Computed values

r2SCAN gives an O atom (bonded to 1 In, 1 Ga and 1 Zn; 3.60 Å from the defect) at an O vacancy holding one H (charge +1; as H on metal; the missing O was bonded to 1 In, 1 Ga and 1 Zn; nearest metals Zn at 1.9 Å, Ga at 2.0 Å, In at 2.2 Å, Ga at 2.6 Å and Ga at 2.9 Å) in amorphous InGaZnO4 (remark: such values missed their lab check; a learned potential made the glass) a quadrupole coupling C_Q of ¹⁷O of 3.98 MHz and a field-gradient asymmetry η of 0.64.